Simulation summary

Formula  Case  Functional  Remark  Result
gaseous MoH2⁻  sextet, anion of: molybdenum dihydride  r²SCAN-D4//ωB97X-D3(BJ)  the quartet is spin-contaminated, so the true gap may differ much  ΔE$_{el}$(sextet → quartet) 0.58 eV
tetragonal (P42/nmc) phase of ZrO$_2$ doped with Be on 6.25% of cation sites, with 3.12% of the O sites vacant for charge compensation  relaxed lattice parameters and positions (zero stress), one Zr$_{30}$Be$_2$O$_{62}$ SQS, no configurational averaging  HSE06  not checked against measurements; the tetragonal cell is distorted, and is tetragonal only on average  ⟨ε$_∞$⟩ 4.52
amorphous gallium-zinc oxide (2:1 Ga:Zn)  O atom (bonded to 1 Ga and 2 Zn; to 1 Ga and 3 Zn without the defect; 2.98 Å from the defect) at interstitial H (charge -1; as a hydroxyl; nearest metals Zn at 2.4 Å, Zn at 2.5 Å, Zn at 2.6 Å, Zn at 2.8 Å and Ga at 2.8 Å)  HSE06 on r²SCAN geometries  such values missed their lab check; a learned potential made the glass; metals trap two of the electrons, and in HSE06 such forms are almost never as stable as charge +1; includes a lasting rearrangement of the glass  NQCC C_Q for ¹⁷O 4.90 MHz
*Rh(CH$_2$CHCH$_2$)$_3$ + *O → *Rh(CH$_2$CHCH$_2$)$_2$(CH$_2$CHCH) + *OH on Rh(211)  -  rev-vdW-DF2  -  C-H separation at the saddle point for the dissociating bond 1.25 Å; r(H···O) of the newly forming bond in the transition structure 1.39 Å; modulus of the imaginary harmonic frequency of the transition structure on a rigid slab 980 1/cm; Bader charge on the adsorbate in the transition state (net) -0.78 e; zero-point energy correction to the forward activation energy -0.05 eV
α-cristobalite SiO2(101) with 4.9 single silanols per nm²  etch step (*O)3Si(SH) + HF(g) → (*O)2SiF(SH) + *OH (HF breaking the Si-O back bond), 1.63 nm² cell  transition-state theory on RPBE//r²SCAN+rVV10  r2SCAN+rVV10 missed its lab check on barriers  log10(r/s⁻¹) for barrier crossing per vacant site from the gas at 1 Torr and 25 °C -17.1; log10(r/s⁻¹) for barrier crossing per vacant site from the gas at 1 Torr and 250 °C -8.8; log10(r/s⁻¹) for barrier crossing per vacant site from the gas at 1 Torr and 600 °C -4.4; log10 of the rate constant in s⁻¹ for passage from the adsorbed state through the TS at 25 °C -11.7; log10 of the rate constant in s⁻¹ for passage from the adsorbed state through the TS at 250 °C -1.6; log10 of the rate constant in s⁻¹ for passage from the adsorbed state through the TS at 600 °C 3.7
amorphous 2:1:3 indium-gallium-zinc oxide  O atom (bonded to 3 In and 1 Ga; to 2 In and 1 Ga without the defect; 3.70 Å from the defect) at interstitial H (charge +1; as a hydroxyl; nearest metals Zn at 2.5 Å, In at 2.7 Å, In at 2.7 Å, In at 2.7 Å and Zn at 2.9 Å)  HSE06 on r²SCAN geometries  such values missed their lab check; a learned potential made the glass; includes a lasting rearrangement of the glass  NQCC C_Q for ¹⁷O -2.43 MHz
O-vacancy defect in an a-In-Ga-O film composition of In:Ga = 1:2 (atomic)  averaged over 6 sites whose O site has 2 In and 1 Ga neighbours, Fermi energy at the CBM, μ taken from ½O$_2$  HSE06  a learned potential made the glass; not checked against measurements; some of its traps are shallow in r2SCAN, and may ionise in a larger cell  formation energy in charge state 0 3.40 eV
Σ3 [1$\bar{1}$0] (552)/(112) asymmetrical tilt grain boundary in bcc tungsten  -  RPBE  not checked against measurements  interfacial work of separation 4.52 J/m^2